Computed values

the reaction Ru(PhEt)* → Ru(cyclo[C(CHCH3)CHCHCHCHCH])* + H* on Ru(10-11) (PhEt: ethylbenzene) was studied in RPBE//rev-vdW-DF2 (remark: this method puts whole depositions too far uphill), where its ΔE_rxn (species adsorbed separately) equals -0.03 eV.
Within optB88-vdW//rev-vdW-DF2, decomposition of adsorbed CHC to adsorbed CH and adsorbed atomic carbon on the Mo(321) surface (remark: not checked against measurements) is found to have a ΔE_rxn (species adsorbed separately) of 0.27 eV.